Simulation summary

compound & case & functional & remark & energy of adsorption (negative = exothermic) [eV] \\
\hline
HCOOH adsorbed on Ru(10-15) precovered with 1.2 chd per nm² & 1.69 nm² cell, chd: 1,3-cyclohexadiene & r²SCAN+rVV10//rev-vdW-DF2 & the same calculation in rev-vdW-DF2 missed its lab check on clean surfaces & -1.36 \\